InGeI₃ (110) surface in Cmcm, No. 63, slab thickness = 16.5 Å / HSE06 / mean distance to the nearest neighbour: 2.925 Å / distance between the film's outermost nuclei: 15.81 Å / shortest distance between two atoms: 2.725 Å
Cu₂MnMgS₄ (100) surface in I4̄2m, No. 121, slab thickness = 13.3 Å / r2SCAN / mean distance to the nearest neighbour: 2.251 Å / distance between the film's outermost nuclei: 13.72 Å / shortest distance between two atoms: 2.108 Å
NaClF₂ (101̄0) surface in R3̄m, No. 166, slab thickness = 5.4 Å / PBEsol / mean distance to the nearest neighbour: 1.927 Å / distance between the film's outermost nuclei: 6.110 Å / shortest distance between two atoms: 1.747 Å
Ti6Al2O in P-3m1, (10-10) surface, 9.9 Å film / r2SCAN / mean distance to the nearest neighbour: 2.246 Å / distance between the film's outermost nuclei: 8.495 Å / shortest distance between two atoms: 2.035 Å
Ni₂IrSc₄ (0001) surface in R3̄m, No. 166, slab thickness = 21.5 Å / r2SCAN / mean distance to the nearest neighbour: 2.689 Å / distance between the film's outermost nuclei: 19.90 Å / shortest distance between two atoms: 2.653 Å
ZnCu₅Sc₆ (010) surface in Cmmm, No. 65, slab thickness = 13.7 Å / r2SCAN / mean distance to the nearest neighbour: 2.689 Å / distance between the film's outermost nuclei: 11.72 Å / shortest distance between two atoms: 2.641 Å
HfZn₂O₄ (010) surface in Pbam, No. 55, slab thickness = 4.8 Å / r2SCAN / mean distance to the nearest neighbour: 1.919 Å / distance between the film's outermost nuclei: 2.998 Å / shortest distance between two atoms: 1.881 Å
Al₂Ga₂Mg (100) surface in I4/mmm, No. 139, slab thickness = 6.2 Å / r2SCAN / mean distance to the nearest neighbour: 2.622 Å / distance between the film's outermost nuclei: 4.467 Å / shortest distance between two atoms: 2.441 Å
CuPdSr₃, thin (010)-oriented layer, ≈8-Å-thick layer with the outermost Sr substituted by Ba, indices in the ordered crystal's lattice basis / PBEsol / mean distance to the nearest neighbour: 2.830 Å / height between the outermost atoms: 6.920 Å / distance from a replaced site to the nearest atom of the rest of the film: 2.940 Å
Y₂MgF₈ (001) surface in C2/m, No. 12, slab thickness = 8.6 Å / HSE06 / mean distance to the nearest neighbour: 2.050 Å / distance between the film's outermost nuclei: 7.284 Å / shortest distance between two atoms: 1.904 Å
Ca3STe2 in P-3m1, (11-20) surface, 4.3 Å film / HSE06 / mean distance to the nearest neighbour: 2.835 Å / distance between the film's outermost nuclei: 2.792 Å / shortest distance between two atoms: 2.653 Å
In₄Ag₂Au₃ (112̄0) surface in P3m1, No. 156, slab thickness = 6.7 Å / r2SCAN / mean distance to the nearest neighbour: 2.753 Å / distance between the film's outermost nuclei: 5.039 Å / shortest distance between two atoms: 2.694 Å
TiAl in R-3m, (10-11) surface, 10.0 Å film / r2SCAN / mean distance to the nearest neighbour: 2.727 Å / distance between the film's outermost nuclei: 8.619 Å / shortest distance between two atoms: 2.658 Å
Nb₂TaV₂C₅ (100) surface in C2/m, No. 12, slab thickness = 13.3 Å / r2SCAN / mean distance to the nearest neighbour: 2.051 Å / distance between the film's outermost nuclei: 12.06 Å / shortest distance between two atoms: 1.913 Å
CsRbCaCl4, (100) film, about 8 Å thick, with Sr for the outermost Ca / PBEsol / mean distance to the nearest neighbour: 2.886 Å / height between the outermost atoms: 7.329 Å / distance from a replaced site to the nearest atom of the rest of the film: 2.779 Å
Ga₂PtZr₂ (100) surface in P4/mbm, No. 127, slab thickness = 6.5 Å / r2SCAN / mean distance to the nearest neighbour: 2.643 Å / distance between the film's outermost nuclei: 5.463 Å / shortest distance between two atoms: 2.525 Å
Ga₃PtSr (100) surface in Cmcm, No. 63, slab thickness = 12.6 Å / r2SCAN / mean distance to the nearest neighbour: 2.633 Å / distance between the film's outermost nuclei: 12.44 Å / shortest distance between two atoms: 2.430 Å
PtVSe₃Te in Pm, No. 6, 2D form, 2-layer-thick film / r²SCAN+D3(BJ) / mean distance to the nearest neighbour: 2.483 Å / height between the outermost atoms: 9.377 Å / mean spacing of the layers: 6.084 Å
YbB₆ (110) surface in Pm3̄m, No. 221, slab thickness = 14.5 Å / r2SCAN / mean distance to the nearest neighbour: 1.839 Å / distance between the film's outermost nuclei: 13.35 Å / shortest distance between two atoms: 1.623 Å
Ta₂BP (112̄0) surface in P6₃/mmc, No. 194, slab thickness = 6.6 Å / r2SCAN / mean distance to the nearest neighbour: 2.270 Å / distance between the film's outermost nuclei: 5.399 Å / shortest distance between two atoms: 2.170 Å
Sn₂Ir₂Ce (100) surface in P4/nmm, No. 129, slab thickness = 4.4 Å / PBEsol / mean distance to the nearest neighbour: 2.629 Å / distance between the film's outermost nuclei: 3.587 Å / shortest distance between two atoms: 2.569 Å
Pt₅Rh₄ (100) surface in I4/mmm, No. 139, slab thickness = 8.2 Å / r2SCAN / mean distance to the nearest neighbour: 2.621 Å / distance between the film's outermost nuclei: 6.648 Å / shortest distance between two atoms: 2.560 Å
In₅NP₂As₂ (010) surface in Cm, No. 8, slab thickness = 6.1 Å / r2SCAN / mean distance to the nearest neighbour: 2.394 Å / distance between the film's outermost nuclei: 4.872 Å / shortest distance between two atoms: 2.081 Å
Pt₃CaSi (100) surface in I4mm, No. 107, slab thickness = 4.0 Å / r2SCAN / mean distance to the nearest neighbour: 2.434 Å / distance between the film's outermost nuclei: 2.709 Å / shortest distance between two atoms: 2.278 Å
Zr₂SSeTe₂ in Pm, No. 6, 2D form, 2-layer-thick film / r²SCAN+D3(BJ) / mean distance to the nearest neighbour: 2.696 Å / height between the outermost atoms: 9.815 Å / mean spacing of the layers: 6.454 Å
Ni₂Co₂Fe (110) surface in I4mm, No. 107, slab thickness = 5.2 Å / PBEsol / mean distance to the nearest neighbour: 2.415 Å / distance between the film's outermost nuclei: 3.508 Å / shortest distance between two atoms: 2.384 Å
NiPt₂Co, thin (100)-oriented layer, ~9 Å thick ({110} of the parent tetragonal lattice), outermost Pt replaced by Pd / PBEsol / mean distance to the nearest neighbour: 2.544 Å / height between the outermost atoms: 7.584 Å / distance from a replaced site to the nearest atom of the rest of the film: 2.597 Å
MgZrPd2 in P4/mmm, (110) surface, 4.5 Å film / r2SCAN / mean distance to the nearest neighbour: 2.668 Å / distance between the film's outermost nuclei: 2.434 Å / shortest distance between two atoms: 2.655 Å
SnAg₂BeSe₄ (100) surface in I4̄, No. 82, slab thickness = 5.9 Å / r2SCAN / mean distance to the nearest neighbour: 2.372 Å / distance between the film's outermost nuclei: 4.704 Å / shortest distance between two atoms: 2.201 Å
Ca3InN3 in P63/m, (0001) surface, 10.0 Å film / HSE06 / mean distance to the nearest neighbour: 2.234 Å / distance between the film's outermost nuclei: 8.113 Å / shortest distance between two atoms: 2.094 Å
bowieite (Rh₂S₃), (010) surface plane, slab thickness = 11.9 Å / r2SCAN / mean distance to the nearest neighbour: 2.300 Å / distance between the film's outermost nuclei: 11.32 Å / shortest distance between two atoms: 2.234 Å
Mg4PdAu2, (0001) film, about 15 Å thick (on the ordered crystal's own axes), with Cd for the outermost Mg / PBEsol / mean distance to the nearest neighbour: 2.733 Å / height between the outermost atoms: 12.86 Å / distance from a replaced site to the nearest atom of the rest of the film: 2.786 Å